Simulation summary

## LuPtSn (No. 189), +1% biaxial strain parallel to (0001)
PET-MAD-S 1.6 (machine-learned potential) results
total energy per atom referenced to zero strain: 1.782 meV/atom
mean in-plane stress σ∥ (positive = tensile): 1.376 GPa

## BaSrNCl (R3m)
SevenNet-l3i5 (machine-learned potential) results
volume: 26.0 Å³/atom

## HfNb₃O₈ (No. 47)
PBEsol results
volume: 11.9 Å³/atom

## CaWO4 (I41/a), at 6 GPa
HSEsol results
theoretical lowest direct bandgap: 5.626 eV

## Ag₉BiInSn (No. 38)
MACE-MPA-0 (machine-learned potential) results
bulk elastic modulus: 65 GPa

## Fe₂NiPt (No. 65), -3% biaxial strain parallel to (010)
EAM (force field) results
volume: 11.6 Å³/atom

## CsCl-type RuSi (Pm-3m), -1% uniaxial strain along [110]
PBE results
remark: without LO-TO splitting
highest optical phonon frequency at Γ: 242 cm^-1

## MnB4 (Immm), spins ferromagnetic
PBE results
net spin moment: 0.11 Bohr magnetons per atom

## PtS₂Se₂Sn, isolated sheet, both in-plane lattice constants changed by +2.4%
HSEsol results
theoretical lowest direct bandgap: 2.087 eV

## KTi2CP (P4mm)
LDA results
E_form: -0.44 eV/atom

## NiCu5Al2 (R-3m), -2% biaxial strain in the (11-20) plane
LDA results
DOS within ~0.2 eV of EF: 0.306 states/eV per atom

## WTiO4 (I-4m2), +3% biaxial strain in the (001) plane
rSCAN results
DOS within ~0.2 eV of EF: 0.412 states/eV per atom
total energy per atom referenced to zero strain: 38.99 meV/atom
mean in-plane stress σ∥ (positive = tensile): 18.23 GPa

## Al₅CoCuIrRu₂ (No. 6)
SevenNet-0 (machine-learned potential) results
remark: without LO-TO splitting
highest optical phonon frequency at Γ: 364 cm^-1

## Hf₂N (dihafnium nitride) (No. 136)
revPBE results
DOS within ~0.2 eV of EF: 0.423 states/eV per atom

## Si₄Ti₃Zr (No. 47)
PBEsol results
E_form: -0.60 eV/atom

## CuIn₅Se₈ (No. 216)
PBEsol results
E_form: -0.46 eV/atom